Computed values

SOGGA11 predicts that MgZrZn (No. 129) has a DOS near E_F (about ±0.2 eV) of 0.637 states/eV per atom.

HISS gives NiVP2 (No. 194) a DOS near E_F (about ±0.2 eV) of 0.277 states/eV per atom.

HSE06 hybrid DFT predicts that MnCo2Ge (Fm-3m) (+0.8% uniaxial strain along [111]) has a DOS near E_F (about ±0.2 eV) of 0.498 states/eV per atom, a spin polarization near E_F of -34.13 %, a largest on-site spin moment of 3.675 Bohr magnetons, a strain energy of 0.563 meV/atom and a uniaxial tensile stress (negative in compression) of 1.635 GPa. Experimentally, unstrained MnCo2Ge (L21, Fm-3m) has an ordered moment of 3.6 μB (for Mn).

HSE06 hybrid DFT predicts that YNi2P2 (P-3m1) (on the lattice of ScNi2P2) has a DOS near E_F (about ±0.2 eV) of 0.438 states/eV per atom.

r2SCAN meta-GGA predicts that Zr2Nb5 (No. 166) has a DOS near E_F (about ±0.2 eV) of 1.550 states/eV per atom.

DFT-LDA predicts that Ru2CuNi (No. 99) (lattice parameters set to Ru2PtNi values) has a DOS near E_F (about ±0.2 eV) of 1.163 states/eV per atom and an average Fermi velocity of 3.285 10⁵ m/s.

r2SCAN meta-GGA predicts that AuAgIn3Sn (No. 25) (1.5 GPa) has a DOS near E_F (about ±0.2 eV) of 0.347 states/eV per atom.

r2SCAN meta-GGA predicts that LiCuH (No. 123) (lattice parameters set to LiPdH values) has a DOS near E_F (about ±0.2 eV) of 0.228 states/eV per atom, an average Fermi velocity of 8.709 10⁵ m/s, an intraband plasma frequency ω_p (isotropic average) of 6.881 eV, a ħω_p,ab of 7.214 eV, a c-axis Drude plasma frequency of 6.161 eV and a bulk resistivity × MFP, directional mean of 9.527 10⁻¹⁶ Ω m².

HISS gives LaRu2Al2B (No. 123) a DOS near E_F (about ±0.2 eV) of 0.272 states/eV per atom.

r2SCAN meta-GGA gives Ag2Al5 (No. 12) (lattice parameters set to Co2Al5 values) a DOS near E_F (about ±0.2 eV) of 0.291 states/eV per atom.

rev-vdW-DF2 gives Zr3S3SeTe2 (No. 157) a DOS near E_F (about ±0.2 eV) of 0.128 states/eV per atom.

DFT (PBEsol) predicts that La2Co2I (No. 187) has a DOS near E_F (about ±0.2 eV) of 0.910 states/eV per atom, a Hill shear modulus of 27.74 GPa, a Hill Young's modulus E_H of 72.91 GPa, a C11 of 109.6 GPa, a C12 of 61.41 GPa and a C13 of 34.63 GPa.

DFT (PBEsol) gives SrPd2Ge2 (No. 139) a DOS near E_F (about ±0.2 eV) of 0.549 states/eV per atom, an intraband plasma frequency ω_p (isotropic average) of 5.423 eV, a ħω_p,ab of 5.335 eV, a c-axis Drude plasma frequency of 5.596 eV, a bulk resistivity × MFP, directional mean of 10.79 10⁻¹⁶ Ω m² and an in-plane ρ_0 × λ (⊥ c) of 10.41 10⁻¹⁶ Ω m².

optB86b-vdW gives SrCaLa2Au (No. 123) (lattice parameters set to SrCaLa2Rh values) a DOS near E_F (about ±0.2 eV) of 1.452 states/eV per atom.

DFT-LDA predicts that SrCoSi (No. 129) has a DOS near E_F (about ±0.2 eV) of 0.571 states/eV per atom.

SCAN predicts that antiperovskite Ni3ZnC ((001) in-plane biaxial strain of -0.8%) has a DOS near E_F (about ±0.2 eV) of 0.901 states/eV per atom.

DFT (PBEsol) predicts that 9R copper has a DOS near E_F (about ±0.2 eV) of 0.306 states/eV per atom, an average Fermi velocity of 10.07 10⁵ m/s, an intraband plasma frequency ω_p (isotropic average) of 8.703 eV, a ħω_p,ab of 8.694 eV, a c-axis Drude plasma frequency of 8.720 eV and a bulk resistivity × MFP, directional mean of 6.799 10⁻¹⁶ Ω m². Experiment gives Cu (Fm-3m) a plasma energy of 8.9 eV, a plasma energy of 9.3 eV (bulk, Drude parameter) and a plasma energy of 8.76 eV (Drude fit to optical data).

DFT-LDA predicts that Sc2AuIn (P4/mmm) (at 1 GPa) has a DOS near E_F (about ±0.2 eV) of 0.785 states/eV per atom.

r2SCAN meta-GGA predicts that ScAuGe (No. 186) (ε_[11-20] = +0.5%, uniaxial) has a DOS near E_F (about ±0.2 eV) of 0.317 states/eV per atom, a strain energy of 0.183 meV/atom and a uniaxial tensile stress (negative in compression) of 0.627 GPa.

PBEsol+D3(BJ) predicts that CdCaTe2 (No. 123) has a DOS near E_F (about ±0.2 eV) of 0.272 states/eV per atom and an average Fermi velocity of 4.088 10⁵ m/s.

r2SCAN meta-GGA predicts that TiRhPtAl (No. 119) (lattice parameters set to TiCoPtAl values) (remark: doubtful: the average over energy may be far from the value at the Fermi level itself, and can even change the other way) has a DOS near E_F (about ±0.2 eV) of 0.320 states/eV per atom.

HISS predicts that Cu6ZnAl (No. 187) has a DOS near E_F (about ±0.2 eV) of 0.234 states/eV per atom.

HSE12s gives Sc3Ag2Zn3 (No. 189) a DOS near E_F (about ±0.2 eV) of 0.684 states/eV per atom.

HSE06 hybrid DFT predicts that TiV2Ru (F-43m) has a DOS near E_F (about ±0.2 eV) of 0.936 states/eV per atom and an average Fermi velocity of 4.522 10⁵ m/s.